When Cl_i in Hf5ZrN5 (No. 12) is calculated with DFT (r2SCAN) (remark: with one N atom pushed out of its site, with the framework broken), the binding energy of one added Cl atom is -1.20 eV.
We ran DFT (r2SCAN) on Cl_i in Nb3N (No. 62) and found that its binding energy of one added Cl atom is -1.28 eV, its volume that one added Cl atom takes up is 13.0 Å³ and its change of the cell's net moment with one Cl atom added is 0.00 μB.